Calculated properties

* BeCdSn<sub>2</sub>As<sub>4</sub> [I-42m]: HSE calculated E<sub>gap</sub> 0.67 eV
* ZrSi<sub>2</sub>N<sub>4</sub> [I-4]: HSE calculated E<sub>gap</sub> 3.81 eV